ZnGaPS [R3m] by DFT (r2SCAN) → formation energy per atom -0.73 eV atom⁻¹
CsAuAs [Cmce] by r²SCAN+rVV10 → formation energy per atom -0.58 eV atom⁻¹
BaGd2PdO5 [P4/mbm] by DFT (r2SCAN) → formation energy per atom -2.90 eV atom⁻¹
PdSiSe3 [C2/m] by r²SCAN+rVV10 → formation energy per atom -0.46 eV atom⁻¹